Computed values

Ge3Hf2Sc2Zr (Cmcm), (011) slab / r²SCAN / vacuum work function 3.64 eV
Y2Te3 (R-3m), element: Te / r2SCAN+D4 / formation energy of a surface Te vacancy 3.69 eV
Bi2CrGeO8 (P2_1/m) / r²SCAN / mass density 6.18 g cm⁻³ / atomization energy per atom 4.52 eV/atom
AlFe2Pt3 (P2/m) / r²SCAN / net magnetization 0.00 Bohr magnetons per atom
Al3Nb2Os (P6_3/mmc) / LDA / net magnetization 0.00 Bohr magnetons per atom
GeIn3O6 (Cmc2_1), (111) slab / r²SCAN / surface energy γ 0.46 J/m^2
Nb5Os2W (R-3m), (01-12) slab / r²SCAN / surface energy γ 3.18 J/m^2
AlO47Si23Tc (P1) / r²SCAN / ΔE_f -2.90 eV/atom